Ba<sub>4</sub>Mn<sub>3</sub>ThO<sub>12</sub> (R-3m)
functional: r2SCAN+U
electron effective mass in the ab plane: 25 m₀
electron effective mass along the c axis: 31 m₀

SrCuInS3 (P21/m)
functional: r2SCAN
electron effective mass along [010]: 0.27 m₀
electron effective mass at 10° from the a axis: 0.28 m₀
effective mass of electrons at an angle of 10° to the normal of the ab plane: 0.42 m₀

Cs4Bi2O5 (Cm)
functional: r2SCAN+rVV10
electron effective mass along an axis tilted 7 degrees from [101]: 0.79 m₀
electron effective mass along an axis tilted 20 degrees from [10−1]: 1.3 m₀
electron effective mass along [010]: 5.2 m₀

LiAsF6 (R-3)
functional: r2SCAN
electron effective mass in the ab plane: 1.3 m₀
electron effective mass along the c axis: 1.1 m₀

Ce<sub>2</sub>GeCl<sub>2</sub> (P-3m1)
functional: r2SCAN+rVV10
electron effective mass in the ab plane: 0.41 m₀
electron effective mass along the c axis: 0.79 m₀

BaCa<sub>2</sub>Y<sub>6</sub>O<sub>12</sub> (P-6)
functional: r2SCAN
electron effective mass in the ab plane: 4.0 m₀
electron effective mass along the c axis: 0.29 m₀

RaCoO<sub>2</sub>Br (Cmcm)
functional: r2SCAN+U
electron effective mass along the c axis: 0.82 m₀
a-axis electron effective mass: 4.3 m₀

CsAgYCl<sub>6</sub> (C2)
functional: r2SCAN+rVV10
electron effective mass along [010]: 9.4 m₀
a-axis electron effective mass: 31 m₀

C<sub>3</sub>H<sub>9</sub>ClN<sub>2</sub>O<sub>2</sub> (P2<sub>1</sub>)
functional: r2SCAN+rVV10
electron effective mass along [010]: 1.8 m₀
electron effective mass at 2° from the c axis: 8.0 m₀

C<sub>14</sub>H<sub>8</sub>Br<sub>2</sub>F<sub>2</sub>O<sub>2</sub> (P2<sub>1</sub>/c)
functional: r2SCAN+rVV10
electron effective mass along [010]: 1.5 m₀
electron effective mass perpendicular to the bc plane: 5.7 m₀
electron effective mass along the c axis: 42 m₀

ScMoO<sub>4</sub>Cl (C2/m)
functional: r2SCAN
electron effective mass along [010]: 1.0 m₀
electron effective mass at 2° from the a axis: 1.2 m₀
effective mass of electrons at an angle of 2° to the normal of the ab plane: 22 m₀

FrRbHgF<sub>4</sub> (I4mm)
functional: r2SCAN
electron effective mass in the ab plane: 0.56 m₀
electron effective mass along the c axis: 0.63 m₀

Rb3Sc3PaTe8 (R-3m)
functional: r2SCAN+rVV10
electron effective mass in the ab plane: 0.99 m₀
electron effective mass along the c axis: 1.2 m₀

Fe<sub>4</sub>(PO<sub>4</sub>)<sub>3</sub>(OH)<sub>3</sub> (C2/c)
functional: r2SCAN+U
electron effective mass along [010]: 33 m₀
electron effective mass along an axis tilted 28 degrees from [101]: 44 m₀

zinc bromide (ZnBr<sub>2</sub>) (I4<sub>1</sub>/acd)
functional: r2SCAN+rVV10
electron effective mass in the ab plane: 0.35 m₀
electron effective mass along the c axis: 0.32 m₀

CsAgO (I4/mmm)
functional: r2SCAN+rVV10
electron effective mass in the ab plane: 0.32 m₀
electron effective mass along the c axis: 1.1 m₀